Computed values

DFT-PBEsol gives Ca2F3Cl in #160 (remark: doubtful) a directionally averaged hole effective mass (harmonic mean) of 1.931 m0.
SevenNet-0 (machine-learned potential) predicts that VFeCoNi in #47 has a K0 of 155 GPa.
DFT-PBE predicts that WMoPt3Al7 in #149 has a cell volume per atom of 15.3 Å^3/atom.
AM05 gives PtPd3Si4 in #6 (ε_biax = +3.6% in the (010) plane) a near-Fermi-level density of states (DOS, window half-width ≈ 0.2 eV) of 0.285 states/eV per atom.